Computed values

Mg3Al2Se6 [R3, rhombohedral] / HSEsol / theoretical widest band gap in the vicinity of the Fermi level 3.031 eV / theoretical energy separation between the highest filled and lowest empty states 3.031 eV